DFT results

Compound	Symmetry	Case	Theory	Remark	Result
corundum (Al2O3)	-	vanadium atom occupying an Al lattice site, charge -1, spin 3/2, about C3 symmetry, nucleus: V with 6 O at 2.03 to 2.08 Å, part of the defect and with the most spin	PBEsol on HSE06 geometries	-	net spin on the atom (in its Voronoi cell) 2.570 electrons
4H-SiC	-	Re atom occupying a Si lattice site, 4H polytype, charge +1, spin 1, on the quasi-cubic site of Si, about C3v symmetry, nucleus: C with 4 Si at 1.87 to 1.89 Å, 4.38 Å from the atom with the most spin, mean of 6 alike	r²SCAN on HSE06 geometries	-	net spin on the atom (in its Voronoi cell) 0.005 electrons
zinc-blende GaAs	F-43m	N on As's site next to Se on As's site, charge 0, spin 1/2, about Cs symmetry, nucleus: Se with 4 Ga at 2.53 to 2.70 Å, part of the defect, 2.7 Å from the atom with the most spin	PBEsol on HSE06 geometries	this charge is never the stable one; the cell is far too small for this state	net spin on the atom (in its Voronoi cell) 0.014 electrons
monoclinic HfO2	P21/c	Pd atom occupying a Hf lattice site, charge -1, spin 1/2, about C1 symmetry, nucleus: Hf with 7 O at 1.99 to 2.30 Å, 3.92 Å from the atom with the most spin	DFT-HSE06	-	net spin on the atom (in its Voronoi cell) 0.008 electrons; net p spin on the atom (in its PAW sphere) 0.001 electrons; net d spin on the atom (in its PAW sphere) 0.009 electrons
low quartz (SiO2)	-	S atom occupying an O lattice site complexed with a Ge atom occupying a Si lattice site, charge -1, spin 1/2, about C1 symmetry, nucleus: Ge with 3 O at 1.81 to 1.84 Å and 1 S at 2.39 Å, part of the defect and with the most spin	DD-PBE0 on HSE06 geometries	a lower, rearranged state exists	net spin on the atom (in its Voronoi cell) 0.412 electrons
baddeleyite (ZrO2)	-	C atom occupying an O lattice site complexed with a C atom occupying an O lattice site, charge +1, spin 1/2, on the O site with 3 Zr at a mean 2.09 Å and the O site with 3 Zr at a mean 2.09 Å, about C1 symmetry, nucleus: Zr with 5 O at 2.09 to 2.20 Å and 2 C at 2.24 to 2.33 Å, 2.33 Å from the atom with the most spin	DFT-HSE06	-	net spin on the atom (in its Voronoi cell) 0.195 electrons; net s spin on the atom (in its PAW sphere) 0.014 electrons; net p spin on the atom (in its PAW sphere) 0.008 electrons; net d spin on the atom (in its PAW sphere) 0.129 electrons; net f spin on the atom (in its PAW sphere) 0.002 electrons
cubic Y2O3	Ia-3	Al on Y's site, charge +2, spin 1, on the Y site with 6 O at a mean 2.28 Å, about C2 symmetry, nucleus: Y with 6 O at 2.24 to 2.37 Å, 4.96 Å from the atom with the most spin, mean of 2 alike	PBEsol on HSE06 geometries	-	net spin on the atom (in its Voronoi cell) 0.002 electrons
zinc blende SiGe	F-43m	Tc atom occupying a Si lattice site, an ordered alloy, charge 0, spin 1/2, about D2d symmetry, nucleus: Si with 4 Ge at 2.40 to 2.41 Å, 3.93 Å from the atom with the most spin, mean of 4 alike	DFT-HSE06	-	net spin on the atom (in its Voronoi cell) 0.016 electrons; net s spin on the atom (in its PAW sphere) 0.003 electrons; net p spin on the atom (in its PAW sphere) 0.007 electrons
HfZrO4	Pc	Ti atom occupying a Hf lattice site complexed with a N atom occupying an O lattice site, polar orthorhombic phase, Hf and Zr in alternate (001) planes, charge 0, spin 1/2, on the O site with 2 Hf and 1 Zr at a mean 2.11 Å, about C1 symmetry, nucleus: Zr with 6 O at 2.02 to 2.27 Å and 1 N at 2.29 Å, 2.29 Å from the atom with the most spin	DD-PBE0 on HSE06 geometries	this charge is never the stable one	net spin on the atom (in its Voronoi cell) -0.005 electrons
c-Si	-	Li interstitial defect complexed with a Pt substitutional, charge -1, spin 1, about Cs symmetry, nucleus: Si with 4 Si at 2.36 Å, 5.96 Å from the atom with the most spin, mean of 4 alike	DFT-HSE06	the ground state is unsure; sensitive to the k-mesh	net spin on the atom (in its Voronoi cell) 0.030 electrons; net s spin on the atom (in its PAW sphere) 0.004 electrons; net p spin on the atom (in its PAW sphere) 0.011 electrons; net d spin on the atom (in its PAW sphere) 0.001 electrons
wurtzite GaN	P63mc	Zn atom occupying a Ga lattice site complexed with a Fe atom occupying a Ga lattice site, charge 0, spin 2, about C1 symmetry, nucleus: Fe with 4 N at 1.87 to 1.95 Å, part of the defect and with the most spin	PBEsol on HSE06 geometries	-	net spin on the atom (in its Voronoi cell) 3.262 electrons
alpha-quartz GeO2	P3121	Y atom occupying a Ge lattice site complexed with a F atom occupying an O lattice site, charge -1, spin 1/2, about C1 symmetry, nucleus: F with 1 Y at 2.16 Å and 1 Ge at 2.17 Å, part of the defect, 2.17 Å from the atom with the most spin	r²SCAN on HSE06 geometries	this charge is never the stable one	net spin on the atom (in its Voronoi cell) 0.128 electrons
hexagonal La2O3	P-3m1	Cu atom occupying a La lattice site, charge +2, spin 1, about C1 symmetry, nucleus: La with 7 O at 2.33 to 2.78 Å, 2.78 Å from the atom with the most spin, mean of 2 alike	DFT-HSE06	a lower, rearranged state exists	net spin on the atom (in its Voronoi cell) -0.004 electrons; net p spin on the atom (in its PAW sphere) -0.001 electrons; net d spin on the atom (in its PAW sphere) -0.002 electrons
β-Ga2O3	C2/m	Zn atom occupying a Ga lattice site complexed with a F atom occupying an O lattice site, charge +1, spin 1/2, on the Ga site with 4 O at a mean 1.84 Å and the O site with 3 Ga at a mean 1.91 Å, about C1 symmetry, nucleus: Zn with 3 O at 1.86 to 1.96 Å and 1 F at 2.02 Å, part of the defect, 1.96 Å from the atom with the most spin	DD-PBE0 on HSE06 geometries	-	net spin on the atom (in its Voronoi cell) 0.002 electrons
anatase TiO2	I41/amd	Ni on Ti's site, charge +2, spin 1, about C2 symmetry, nucleus: Ni with 6 O at 1.84 to 1.86 Å, part of the defect, 1.84 Å from the atom with the most spin	DFT-HSE06	a lower, rearranged state exists	net spin on the atom (in its Voronoi cell) 0.003 electrons; net s spin on the atom (in its PAW sphere) -0.005 electrons; net p spin on the atom (in its PAW sphere) -0.009 electrons; net d spin on the atom (in its PAW sphere) 0.010 electrons
beta-Si3N4	-	Si on the N site complexed with a C atom occupying a N lattice site, charge -1, spin 1/2, on the N site with 3 Si at a mean 1.73 Å and the N site with 3 Si at a mean 1.73 Å, about C1 symmetry, nucleus: Si with 3 N at 1.73 to 1.74 Å and 1 Si at 2.19 Å, 3.55 Å from the atom with the most spin	PBEsol on HSE06 geometries	this charge is never the stable one	net spin on the atom (in its Voronoi cell) 0.020 electrons
w-AlN	-	Si atom occupying an Al lattice site complexed with a Be atom occupying an Al lattice site, charge +1, spin 1/2, about Cs symmetry, nucleus: Si with 4 N at 1.77 to 1.78 Å, part of the defect, 4.97 Å from the atom with the most spin	r²SCAN on HSE06 geometries	-	net spin on the atom (in its Voronoi cell) 0.001 electrons
ZrSiO4	I41/amd	vacancy of O next to a vacancy of O, charge +1, spin 1/2, about C2v symmetry, nucleus: Zr with 7 O at 2.05 to 2.25 Å, 3.7 Å from the atom with the most spin, mean of 2 alike	PBEsol on HSE06 geometries	-	net spin on the atom (in its Voronoi cell) 0.109 electrons
zinc blende GaP	F-43m	Li atom occupying a Ga lattice site, charge -1, spin 1/2, about C3v symmetry, nucleus: Ga with 4 P at 2.36 to 2.37 Å, 4.39 Å from the atom with the most spin, mean of 3 alike	PBEsol on HSE06 geometries	-	net spin on the atom (in its Voronoi cell) 0.000 electrons
cubic diamond (C)	-	Nb substitutional, charge -1, spin 1, about Td symmetry, nucleus: Nb with 12 C at 1.90 to 2.59 Å, part of the defect and with the most spin	DFT-HSE06	-	net spin on the atom (in its Voronoi cell) 1.252 electrons; net s spin on the atom (in its PAW sphere) 0.014 electrons; net p spin on the atom (in its PAW sphere) 0.005 electrons; net d spin on the atom (in its PAW sphere) 1.336 electrons